Simulation summary

An O vacancy (charge +2; 5.7 Å into the amorphous ZrO2 from the interface; nearest its centre are O at 0.8 Å, Zr at 1.8 Å and O at 2.0 Å) in a stack of a-ZrO2-coated a-Al2O3 was studied in PBEsol on HSE06 geometries (remark: atoms' shifts narrowly missed their lab check; one small model of the interface; includes a wider rearrangement of the stack), where its defect-induced O 1s core-level binding-energy shift without final-state effects, for an individual atom 3.5 Å from the defect centre equals 0.29 eV, its defect-induced O 1s XPS binding energy shift in the initial-state approximation for the one atom of the lower-valued of 2 types located 3.7 Å from the center of the defect equals 0.46 eV, its initial-state O 1s core-level shift (CLS) in binding energy due to the defect for a single atom at 3.7 Å from its centre (higher in value of 2 inequivalent sites there) equals 0.76 eV, its defect-induced O 1s core-level binding-energy shift without final-state effects, for an individual atom 3.8 Å from the defect centre equals -0.49 eV and its defect-induced O 1s core-level binding-energy shift without final-state effects, for an individual atom 3.9 Å from the defect centre equals 0.25 eV.
Cl on O's site (1.6 Å into the orthorhombic Hf0.5Zr0.5O2 from the electrode's outer plane that the polarization points towards; nearest its centre are Cl at 0.0 Å, Ti at 2.5 Å and Ti at 2.5 Å) in a stack of o-phase Hf0.5Zr0.5O2 MIM stack with TiN(111) as both electrodes was studied in PBEsol on r²SCAN geometries (remark: atoms' shifts narrowly missed their lab check; one small model of the interface; includes a wider rearrangement of the stack; atoms move off their sites; the stack's own moments are left out), where its defect-induced O 1s core-level binding-energy shift without final-state effects, for an individual atom 3.4 Å from the defect centre equals -0.01 eV and its defect-induced Hf 4f core-level binding-energy shift without final-state effects, for an individual atom 3.5 Å from the defect centre equals 0.15 eV.